Calculated properties

compound, space group, system, theory, result
SiC, P63mc, "(11-20) surface, 4H polytype, 15.4 Å slab, relaxed in the 1×1 cell, cut between atomic planes 1.54 Å apart, with Si and C outermost on both sides, for the Si atom 0.24 Å below the outermost atom", DFT-r2SCAN, outward displacement from the ideal bulk position -0.21 Å; lateral displacement relative to the bulk-terminated position 0.21 Å; q_Bader 2.63 e; closest Si-C contact 1.767 Å
(110) aluminum monophosphide surface, No. 216, "19.4 Å slab, relaxed in the 1×1 cell, cut between atomic planes 1.94 Å apart, with Al and P outermost on both sides, for the outermost P atom", DFT-r2SCAN, outward displacement from the ideal bulk position 0.17 Å; lateral displacement relative to the bulk-terminated position 0.12 Å; q_Bader -1.98 e; closest P-Al contact 2.311 Å